Simulation summary

HSE06 run on (1 1 0)-oriented Al5AgCo4 surface [P4/mmm, tetragonal], thickness t = 6.0 Å finished: theoretical band gap E_g = 0.00 eV
HSE06 run on TaGa2SbO8 [Cmmm, orthorhombic], neutral O monovacancy (next to 1 Ga, 1 Sb and 1 Ta), simulation box of 24 atoms finished: theoretical largest E_g near the Fermi energy = 2.740 eV, theoretical energy separation between the highest filled and lowest empty states = 2.740 eV
r2SCAN+rVV10 run on MnCuGa [P-62m], (10-10) surface, 14.1 Å film finished: workfunction = 4.47 eV
DD-r2SCANH run on Ca4AsBiO [I4mm] finished: theoretical largest E_g near the Fermi energy = 2.061 eV, theoretical energy separation between the highest filled and lowest empty states = 2.061 eV
r2SCAN run on CuBaAs [P63/mmc, hexagonal], neutral interstitial F atom, simulation box of 24 atoms finished: largest atomic shift in the host crystal = 0.355 Å
r2SCAN run on CuGaSiSe4 [I-4], Cd substituting for Ga, 1 in 5 finished: ΔE_sub = 0.85 eV
PBEsol run on ZnNi3O7 [R-3, rhombohedral] finished: theoretical largest E_g near the Fermi energy = 0.799 eV, theoretical energy separation between the highest filled and lowest empty states = 0.799 eV
HSEsol run on (1 0 1)-oriented BiMgBaH surface [P4/nmm, tetragonal], thickness t = 8.4 Å finished: theoretical band gap E_g = 1.51 eV
r2SCAN+D3(BJ) run on Sr2Nb2O7 (strontium pyroniobate) [C2/m, monoclinic], (1 1 0) facet, thickness t = 5.6 Å finished: surface formation energy = 0.75 J/m2
PBEsol run on BiCdAsO5 [P-1, triclinic] finished: photon energy at which the absorption coefficient reaches 10 μm⁻¹ = 3.644 eV, reflectivity R(λ = 589 nm) = 15.72 %, real part of the complex refractive index at 589 nm = 2.314, extinction coefficient at 589 nm = 0.000, real part of the complex refractive index at 193 nm = 1.869, extinction coefficient at 193 nm = 1.131
PBEsol run on CuAu3La2 [Pmm2, orthorhombic], neutral Cu-on-Au antisite defect (next to 3 Au), 24-atom cell, chemical potentials of the pure elements finished: formation energy E_f = 0.85 eV
r2SCAN+SOC run on Zr2Ni3Sn2 [R3m], neutral Sn vacancy (7-fold site), 28-atom cell, from the pure elements (remark: doubtful: it includes the strain energy of another functional's geometry) finished: formation energy E_f = 2.05 eV
r2SCAN run on (1 0 0)-oriented La5P4Sb surface [C2/m, monoclinic], thickness t = 6.2 Å finished: ⟨d_NN⟩ = 2.785 Å, film thickness t from the outermost nuclear positions = 4.498 Å, separation of the closest pair of atoms = 2.733 Å
r2SCAN run on ZrTi2PdSi4 [Pm], Ge substituting for Si (next to 2 Pd, 2 Si and 4 Ti), 6.25% Ge finished: lattice parameter a = 5.183 Å, unit-cell parameter b = 3.700 Å, lattice parameter c = 6.571 Å, average of the 8 shortest interatomic distances from the doping site = 2.660 Å, relative change in mean atomic volume = 0.715 %
HISS run on (0 1 0)-oriented Ni3Fe2Mn surface [Amm2, orthorhombic], thickness t = 3.4 Å finished: magnetic moment = 2.33 μ_B/atom
r2SCAN run on InFe7N2 [Fm-3m, cubic] finished: stiffness matrix element C44 = 70.14 GPa, maximum local spin moment = 3.177 μ_B, Poisson's ratio (Voigt–Reuss–Hill average) = 0.317, polycrystalline P-wave velocity = 6.192 km/s, polycrystalline transverse sound velocity = 3.206 km/s, Debye temperature from elastic constants = 474.8 K
LAK run on NbTaB2 [P4/mmm, tetragonal] (remark: doubtful: it includes the strain energy of another functional's geometry) finished: energy relative to the composition-weighted average of TaB and NbB in their Fm-3m forms = 1.182 meV/atom
PBEsol run on Ru2Pt3 [R-3m], (10-11) surface, 9.4 Å film finished: density of states N(E) averaged over approximately E_F ± 0.2 eV = 1.312 states/eV per atom
HSE06 run on Mg2CdZnSe4 [Cm] finished: theoretical band gap E_g = 2.28 eV
HSEsol run on BiPt2Se3 [R-3m, rhombohedral], Pb substitutional on Bi, 1 of 4 replaced finished: density of states N(E) averaged over approximately E_F ± 0.4 eV = 0.344 states/eV per atom
HLE17 run on TiLaNO2 [P1, triclinic], As substitutional on O (site 6 of 8), 12.5% As doping (remark: doubtful) finished: net spin magnetization integrated over the cell = 0.125 μ_B, maximum local spin moment = 0.053 μ_B
HSE06 run on Al5N4P [I-4m2, tetragonal], neutral N monovacancy (site 1 of 2), simulation box of 50 atoms finished: density of states N(E) averaged over approximately E_F ± 0.4 eV = 0.090 states/eV per atom
AM05 run on V4MoSn [Amm2] finished: theoretical band gap E_g = 0.00 eV
PBEsol run on In2Ga2PSb3 [R-3m] finished: E_form = 0.00 eV/atom
PBEsol run on TiZr3N4H4 [I4mm, tetragonal] finished: volume per atom = 10.9 Å3/atom
HSE06 run on InRh5Ta4 [P4/mmm, tetragonal] finished: theoretical band gap E_g = 0.00 eV
PBEsol run on Ga2NiRh4Mn [P4/mmm, tetragonal], Co substitutional on Ni, 1 of 4 replaced finished: density of states N(E) averaged over approximately E_F ± 0.4 eV = 0.824 states/eV per atom, spin polarization near the Fermi level = -4.81 %, net spin magnetization integrated over the cell = 25.26 μ_B, maximum local spin moment = 3.494 μ_B
PBEsol run on (0 0 1)-oriented ZrMnS3 surface [P21/m, monoclinic], thickness t = 14.4 Å finished: ⟨d_NN⟩ = 2.483 Å, film thickness t from the outermost nuclear positions = 13.02 Å, separation of the closest pair of atoms = 2.367 Å
HSE06 run on K2S3 (potassium trisulfide) [Cmc21, orthorhombic], (1 0 0) facet, thickness t = 10.8 Å finished: ⟨d_NN⟩ = 2.497 Å, film thickness t from the outermost nuclear positions = 10.42 Å, separation of the closest pair of atoms = 2.053 Å
HSE06 run on ZnBi2O4 [C2/m], (010) surface, 8.5 Å film finished: EA = 2.68 eV
LDA run on Heusler Co2MnSi, Ga substitutional on Si, 1 of 8 replaced finished: density of states N(E) averaged over approximately E_F ± 0.4 eV = 0.496 states/eV per atom, spin polarization near the Fermi level = 35.62 %, maximum local spin moment = 2.818 μ_B
AM05 run on (10-10)-oriented Al3CuMg3Ge2 surface [P-62m, hexagonal], thickness t = 5.8 Å (remark: doubtful: it includes the strain energy of another functional's geometry) finished: surface formation energy = 1.06 J/m2